First-principles data

Mn at the Σ27 (115)[1-10] symmetric tilt grain boundary in fcc Cu, Cu-site substitution, solute areal density 3.01 nm⁻²
functional: r2SCAN meta-GGA
remark: may depend on the cell's size
shortest Mn-Mn distance: 2.53 Å
shortest Mn-Cu distance: 2.61 Å
Bader charge of the Mn solute: 0.57 e
expansion normal to the boundary, relative to the clean one: 0.06 Å
magnetic moment of the Mn solute: 3.95 μB